DFT results

Crystal	Symmetry	Method	net magnetic moment μ [μB/atom]
orthorhombic LiAlSe₂ (lithium aluminum selenide)	P2₁2₁2₁	r²SCAN	0.00
chalcopyrite copper indium sulfide	I4̄2d	r²SCAN	0.00
rhombohedral FeRh₃O₆	R3	r2SCAN+U	0.00
orthorhombic EuCl₂ (europium(II) chloride)	Pnma	r²SCAN	2.33
triclinic BiB₃S₄Cl	P1̄	r2SCAN+rVV10	0.00
CoF3	C2/m	r2SCAN+U	0.00
orthorhombic NpRhGe	Pnma	PBE	0.00
Mn2SbO6	P42/mnm	PBE	0.00
double perovskite Sr₂InSbO₆	-	PBE	0.00
rhombohedral NiMnI₄	R3̄m	r2SCAN+rVV10	0.50
hexagonal K₂NaSb	P6/mmm	PBE	0.00
hexagonal LaCdSn	P6₃/mmc	PBE	0.00